Computed values

When the (131) surface plane of Mg5ZnO6 (space group C2/m, No. 12) is calculated with r²SCAN, the surface energy per unit area is 1.05 J/m^2.
We ran r²SCAN on the (100) surface plane of ordered PbZr0.75Ti0.25O3 (space group I4mm, No. 107) and found that its surface energy per unit area is 0.90 J/m^2.
We ran r²SCAN+rVV10 on the (20-21) surface plane of SrRh3Zn2 (space group P6/mmm, No. 191) and found that its surface energy per unit area is 1.72 J/m^2.
We ran r²SCAN on the (101) surface plane of LiSrAgSiS4 (space group I-4, No. 82) and found that its surface energy per unit area is 0.56 J/m^2.
When the (100) surface plane of U3Ge (space group Pm-3m, No. 221) is calculated with r²SCAN, the surface energy per unit area is 1.55 J/m^2.
We ran r²SCAN on the (130) surface of Mg(BF4)F (space group C2/c) and found that its surface energy per unit area is 0.40 J/m^2.
When the (110) surface plane of pyrochlore cadmium pyrotantalate is calculated with r²SCAN, the surface energy per unit area is 1.56 J/m^2.
We ran r²SCAN+rVV10 on the (11-1) surface plane of Li2In2GeSe6 (space group Cc, No. 9) and found that its surface energy per unit area is 0.46 J/m^2.
When the (10-11) surface plane of hexagonal tungsten carbide is calculated with r²SCAN, the surface energy per unit area is 4.05 J/m^2. As measured, WC (P-6m2) has a mean surface energy of 2.8 J/m².
We ran r²SCAN+rVV10 on the (112) surface plane of CsPb2I5 (space group I4/mcm, No. 140) and found that its surface energy per unit area is 0.23 J/m^2.
When the (11-2) surface of Nb2NiAs (space group P21/m) (no spin) is calculated with r²SCAN, the surface energy per unit area is 1.77 J/m^2.
When the (01-15) surface plane of Pd4Zn (space group R-3m, No. 166) is calculated with r²SCAN+rVV10, the surface energy per unit area is 1.71 J/m^2.
We ran r²SCAN on the (001) surface plane of Sr3AlGe2 (space group Pnma, No. 62) and found that its surface energy per unit area is 0.63 J/m^2.
When the (10-11) surface plane of alpha-sodium carbonate is calculated with r²SCAN+rVV10, the surface energy per unit area is 0.50 J/m^2.
We ran r²SCAN+rVV10 on the (103) surface plane of CdSn2As2 (space group I41/amd, No. 141) and found that its surface energy per unit area is 0.51 J/m^2.
We ran r²SCAN on the (001) surface plane of Cu2CdGeSeS3 (space group Cm, No. 8) (remark: may be polar) and found that its surface energy per unit area is 0.97 J/m^2.
We ran r²SCAN+rVV10 on the (110) surface plane of LaAl4 (space group I4/mmm, No. 139) and found that its surface energy per unit area is 1.01 J/m^2.
When the (001) surface plane of Zn7In8Al8SnO32 (space group Fmm2, No. 42) is calculated with r²SCAN (remark: may be polar), the surface energy per unit area is 1.25 J/m^2.
We ran r²SCAN on the (110) surface plane of Na2SiP2 (space group Ibam, No. 72) and found that its surface energy per unit area is 0.45 J/m^2.
When the (10-1) surface plane of Cd2Si2BiP3 (space group C2, No. 5) is calculated with r²SCAN+rVV10, the surface energy per unit area is 0.75 J/m^2.
We ran r²SCAN on the (21-1) surface of FeGaO4 (space group P21/c) and found that its surface energy per unit area is 1.22 J/m^2.
When the (111) surface of HfZr4TiSi4 (space group P4/m) is calculated with r²SCAN, the surface energy per unit area is 2.11 J/m^2.
When the (211) surface plane of Fe11Si5 (space group Pm-3m, No. 221) is calculated with r²SCAN, the surface energy per unit area is 2.11 J/m^2.
When the (110) surface of GdCu4In (space group F-43m) is calculated with r²SCAN, the surface energy per unit area is 1.51 J/m^2.